crystal, case, method, remark, result
SiI2OCH3 adsorbed on Si-terminated ZrSi2(021) (axes c < a < b), -, r²SCAN+rVV10//rev-vdW-DF2, the same calculation in rev-vdW-DF2 missed its lab check, "formation energy with gas-phase CH4, H2O, SiH4, HI and H2 molecules as reference -2.83 eV"
SiHF2 adsorbed on CsCl-type RuSi(110) with Ru/Si termination, -, rev-vdW-DF2, this method missed its lab check, "ΔE_form with HF, SiH4 and H2 gases as the energy reference -3.82 eV"
CH3N(CH2)CH3 on the Al-terminated (100) surface of RuAl, -, optB88-vdW//rev-vdW-DF2, the same calculation in rev-vdW-DF2 missed its lab check, "ΔE_form with CH4, NH3 and H2 gases as the energy reference 1.66 eV"
interstitial H near Si3N4 on polar GaN faces, "5.4 Å into the GaN from interface 2, the N face, (000-1), of GaN against Si3N4, bonded to 1 Ga + 1 N at charge +1, bonded to 3 Ga at charge -1, Fermi level at the VBM of GaN, against H2 molecules", DFT-r2SCAN, "one site in one model; the H stays a proton, with its electrons on the stack's own atoms; not checked against measurements", "formation energy, charge state 0 2.72 eV"
CH3N adsorbate on Ni-terminated δ-Ni2Si(100) (lattice axes b < a < c), -, RPBE//rev-vdW-DF2, the same calculation in rev-vdW-DF2 missed its lab check, "ΔE_form with CH4, NH3 and H2 gases as the energy reference 1.54 eV"
substitutional F on the O site in amorphous In-Zn-O (In:Zn = 5:1), "on a threefold O site with In neighbors at 2.04, 2.11 and 2.15 Å in the pristine host, Fermi energy at the conduction band edge, with respect to ½F2 and ½O2", DFT-HSE06, a learned potential made the glass; not checked against measurements; one site in one model; in a larger cell the conduction band may take its electrons; includes a lasting rearrangement of the glass, formation energy of the defect in the -1 charge state 1.74 eV
interstitial H in non-crystalline Ga-Zn oxide of metal ratio Ga:Zn = 1:2, "average over sites, Fermi energy at the conduction band bottom, with respect to ½H2", HISS, "a learned potential made the glass; not checked against measurements; some of its traps are shallow in r2SCAN, and may ionise in a larger cell", formation energy of the defect in the -1 charge state 0.10 eV
atomic C adsorbed on Ni(111), -, RPBE//rev-vdW-DF2, the same calculation in rev-vdW-DF2 missed its lab check, formation energy relative to CH4(g) and H2(g) 2.39 eV
CHC adsorbed on Al/Rh-terminated RhAl(110), -, RPBE//rev-vdW-DF2, the same calculation in rev-vdW-DF2 missed its lab check, formation energy relative to CH4(g) and H2(g) 3.76 eV
cyclo[CH2CH2CH2CH2CH] adsorbed on Si-terminated C54-TiSi2(111), -, rev-vdW-DF2, this method missed its lab check, formation energy relative to CH4(g) and H2(g) 3.38 eV
Mo(111) with adsorbed HCOO, -, optB88-vdW//rev-vdW-DF2, the same calculation in rev-vdW-DF2 missed its lab check, "ΔE_form with H2O, CH4 and H2 gases as the energy reference -0.41 eV"
atomic O adsorbed on Si-terminated Mo5Si3(110), -, rev-vdW-DF2, this method missed its lab check, formation energy relative to H2O(g) and H2(g) -1.19 eV